{"formula": "oxygen interstitial close to the amorphous La2O3/amorphous SiO2 interface", "case": "2.7 Å into the amorphous La2O3 from interface 1, bonded to 2 La + 1 O at charge 0, bonded to 3 La + 1 Si at charge -2", "xc": "TASK", "remark": "one site in one model; includes a wider rearrangement of the stack; the defect moves or rebonds away from this site; not converged with the cell's size; the same calculation in HSE06 missed its lab check", "transition level above valence band of amorphous La2O3 (0/-2) [eV]": 0.78}
{"formula": "oxygen vacancy near the a-La2O3/a-HfO2 interface", "case": "0.5 Å into the amorphous La2O3 from interface 1, at a site bonded to 1 Hf + 3 La", "xc": "r²SCAN", "remark": "one site in one model; the glass itself may hold the carrier; the same calculation in HSE06 missed its lab check", "transition level above valence band of amorphous La2O3 (+1/0) [eV]": 3.06, "transition level above valence band of amorphous La2O3 (0/-1) [eV]": 3.51}